crystal	symmetry	case	theory	electron work function [eV]
Nb2WC3 (niobium tungsten carbide)	P-62m, #189	(30-31) face	r2SCAN	3.61
V3Be2Si (vanadium beryllium silicide)	Cmcm, #63	(113) face	r2SCAN	4.82
CoNi2Al3Si4 (cobalt nickel aluminum silicide)	I4/mmm, #139	(111) face, spin-paired calculation	r2SCAN	4.46
Ru2PtGa3 intermetallic	Cmmm, #65	(151) face	r2SCAN	4.75
Sc2MgCu2 intermetallic	P4/mbm, #127	(111) face	r2SCAN	3.55
NiAs-type rhodium monotelluride	-	(10-11) face	r2SCAN	4.66
SrNi3In2 intermetallic	P6/mmm, #191	(20-21) face, spin-paired calculation	r2SCAN	3.86
Fe7Au intermetallic	P4/mmm, #123	(001) face	r2SCAN	4.66
antiperovskite La3PbC	-	(310) face	r²SCAN+rVV10	2.58
RbY2ZrO2N2	R-3m, #166	(0001) face	r²SCAN+rVV10	2.59
Th2Pd6B	Fm-3m	(331) surface	r2SCAN	4.07
Nb6Si2O11	R-3m, #166	(0001) face	r2SCAN	5.69